crystal; case; method; remark; absolute energy of the slab's highest occupied level (vs. vacuum) [eV]; conduction band minimum of the slab relative to vacuum [eV]
a-SiO2 (4.1 OH/nm²); inhibitor layer of trichloro(propyl)silane (bound by Si(nPr)Cl3 + H* → SiC3H7Cl2* + HCl), A = 1.45 nm², θ = 0.7 molecules nm⁻²; r2SCAN+rVV10; "one patch of a glass that a learned potential made; the slab has a lower form; this layer may not form"; -8.11; -1.97